Calculated properties

We ran r²SCAN on Y₃Pd₂Zn in P3̄m1 and found that its density of states at the Fermi energy is 0.59 per eV per atom.
When LiMgInMo₃O₁₂ in P1̄ is calculated with r²SCAN, the ratio of bulk modulus to shear modulus is 2.23, the longitudinal elastic wave velocity (vl) is 5.18 km s⁻¹, the transverse wave speed cT is 2.75 km s⁻¹, the average speed of sound is 3.07 km s⁻¹, the θD is 372 K and the κL,min is 0.99 W/m·K.
When Ca2Ir4GaP3 in P-4m2 is calculated with r²SCAN, the density of states at the Fermi energy is 0.27 per eV per atom.
When LiY4ZnAl2 in R-3m is calculated with r²SCAN, the imaginary part of the interband dielectric function at 3 eV is 14 and the imaginary part of the interband dielectric function at 5 eV is 4.2.
We ran r2SCAN+rVV10 on HgGeBr₂ in R3m and found that its energy above the convex hull is 122 meV per atom, its cohesive energy of the solid is 2.28 eV per atom, its theoretical density is 5.85 g/cm^3 and its ΔEf with SOC is -0.311 eV per atom.
We ran r2SCAN+rVV10 on Li2MgI2Br2 in Cmmm and found that its energy above the convex hull is 19 meV per atom, its cohesive energy of the solid is 3.06 eV per atom, its theoretical density is 4.03 g/cm^3 and its ΔEf with SOC is -1.487 eV per atom.
We ran r2SCAN shifted to the HSE06 gap on MgGa2O4 in P4122 and found that its energy at which direct absorption first reaches 1 per micrometre is 4.91 eV, its computed absorption onset energy minus bandgap is 0.15 eV, its energy at which direct absorption first reaches 10 per micrometre is 5.54 eV, its direct absorption coefficient at 589 nm is 0.00 per μm and its theoretical maximum power conversion efficiency of a 0.5 μm thick solar cell from direct absorption is 0.0 %.
We ran r2SCAN+rVV10 on CsLaMgTe3 in Cmcm and found that its electron density-of-states effective mass is 0.76 m_e, its effective density of states in the conduction band at room temperature is 1.7e+19 cm^-3, its energy separation to the next conduction band is 0.19 eV, its hole effective mass mh* is 0.99 m_e, its valence band DOS mass is 1.9 m_e and its Nv at room temperature is 6.6e+19 cm^-3.
When SrZn₂Sn₂ in C2/m is calculated with r²SCAN, the elastic stiffness C44 is 34.3 GPa, the elastic stiffness C55 is 35.7 GPa, the elastic stiffness C66 is 43.1 GPa, the elastic stiffness C15 is 10.7 GPa, the elastic stiffness C25 is -4.0 GPa and the elastic stiffness C35 is -10.1 GPa.
When C₂PCl₉ in R3̄m is calculated with r2SCAN+rVV10, the energy above the convex hull is 136 meV per atom, the cohesive energy of the solid is 2.97 eV per atom and the theoretical density is 2.34 g/cm^3.
We ran r²SCAN on Sr₄PdPt in I4₁/amd and found that its closest Sr–Pt contact distance is 3.19 angstrom and its closest Sr–Pd contact distance is 3.22 angstrom.
When K2Mg(SO4)2·6H2O in P21/c is calculated with r²SCAN, the elastic stiffness C11 is 38.5 GPa, the elastic stiffness C12 is 20.4 GPa, the elastic stiffness C13 is 21.1 GPa, the elastic stiffness C22 is 43.9 GPa, the elastic stiffness C23 is 15.5 GPa and the elastic stiffness C33 is 46.8 GPa.